When randomly placed Ni atoms on Ru sites in Ru in P63/mmc (12.0 per 100 lattice sites) is calculated with DFT-PBEsol, the smallest nearest-neighbour separation between nickel atoms is 2.56 Å, the closest Ni···Ru contact is 2.55 Å and the smallest nearest-neighbour separation between ruthenium atoms is 2.56 Å.